DFT results

| compound | space group | case | theory | result |
|---|---|---|---|---|
| Pb₅SnS₅Se | No. 6 | -2% [100] uniaxial strain | HSE06 | calculated minimum vertical band gap 0.512 eV |
| Be₂Zn₅S₇ | No. 160 | (0001) in-plane biaxial strain of +2% | GW (G0W0 from r2SCAN) | calculated minimum vertical band gap 3.944 eV |
| tungsten oxytetrachloride | No. 79 | - | LDA | calculated minimum vertical band gap 1.902 eV |
| tetragonal calcium tungstate | - | -3% [001] uniaxial strain | PBEsol | calculated minimum vertical band gap 4.022 eV |
| HfTiGe2O8 | I-4 | -1.6% biaxial strain in the (001) plane | r2SCAN | calculated minimum vertical band gap 3.220 eV |
| C₆H₁₁NO₅ | No. 1 | - | MS-PBEl | calculated minimum vertical band gap 5.490 eV |
| C₆Br₄O₆Ru₂ | No. 12 | - | HSE06+D3 | calculated minimum vertical band gap 3.591 eV |
| NaLi₃ZrSe₂S₂ | No. 35 | - | HSE06 | calculated minimum vertical band gap 4.071 eV; median of the optical transition energies 6.782 eV |
| C9H7As3 | P-1 | - | PBE0 | calculated minimum vertical band gap 1.857 eV |
| barium hafnium sulfide | No. 148 | - | HSE12 | calculated minimum vertical band gap 3.893 eV; median of the optical transition energies 7.072 eV |
| 3R-YCuO₂ | - | (101̄0) in-plane biaxial strain of -1.2% | QSGW | calculated minimum vertical band gap 5.484 eV |
| Ca₄Zr₃O₁₀ | No. 139 | pressure: 6 GPa | HSE06 | calculated minimum vertical band gap 5.175 eV |